Calculated properties

Calculations on monoclinic HfNiGeSi in P2_1/m with GGA-PBE (remark: doubtful: it includes the strain energy of another functional's geometry) yield an E_form of -0.39 eV per atom.